DFT results

With r2SCAN+rVV10, we obtain for Te5O4F22 [I41/a] a depth of the hole polaron level of 2.92 eV and a stabilisation energy of the self-trapped hole relative to the delocalised hole of 1.33 eV.
Calculations on perovskite zinc metagermanate [Pnma] with r2SCAN meta-GGA yield a depth of the hole polaron level of 1.60 eV, a stabilisation energy of the self-trapped hole relative to the delocalised hole of 0.45 eV and an energy level above the VBM of a hole self-trapped on O of 1.60 eV.
With r2SCAN meta-GGA, we obtain for Ca4Sb2O9 [P-3c1] a depth of the hole polaron level of 2.16 eV, a stabilisation energy of the self-trapped hole relative to the delocalised hole of 0.71 eV and an energy level above the VBM of a hole self-trapped on O of 2.16 eV.
With r2SCAN meta-GGA, we obtain for zincospiroffite (Zn2Te3O8) a depth of the hole polaron level of 1.82 eV and a stabilisation energy of the self-trapped hole relative to the delocalised hole of 0.667 eV.
With r2SCAN meta-GGA, we obtain for Y6WO12 [R-3] a depth of the hole polaron level of 1.98 eV, a stabilisation energy of the self-trapped hole relative to the delocalised hole of 0.74 eV and an energy level above the VBM of a hole self-trapped on O of 1.98 eV.
With r2SCAN meta-GGA, we obtain for inverse spinel zinc orthostannate [Imma] a depth of the hole polaron level of 0.95 eV and a stabilisation energy of the self-trapped hole relative to the delocalised hole of 0.284 eV.
With r2SCAN meta-GGA, we obtain for Bi14MoO24 [P1] a depth of the hole polaron level of 1.56 eV and a stabilisation energy of the self-trapped hole relative to the delocalised hole of 0.625 eV.
With r2SCAN meta-GGA, we obtain for La2O2(O2) [C2/m] a depth of the hole polaron level of 2.10 eV and a stabilisation energy of the self-trapped hole relative to the delocalised hole of 0.96 eV.
Calculations on silver oxalate (AgCO2) [P21/c] with r2SCAN meta-GGA yield a depth of the hole polaron level of 0.85 eV and a stabilisation energy of the self-trapped hole relative to the delocalised hole of 0.327 eV.
Calculations on sodium germanate (Na2GeO3) [Cmc21] with r2SCAN meta-GGA yield a depth of the hole polaron level of 1.98 eV and a stabilisation energy of the self-trapped hole relative to the delocalised hole of 0.81 eV.
Calculations on PbTi3O7 [P21/m] with r2SCAN meta-GGA yield a depth of the hole polaron level of 1.20 eV and a stabilisation energy of the self-trapped hole relative to the delocalised hole of 0.409 eV.
With r2SCAN meta-GGA, we obtain for Mg2TaN3 [Cmc21] a depth of the hole polaron level of 0.59 eV and a stabilisation energy of the self-trapped hole relative to the delocalised hole of 0.09 eV.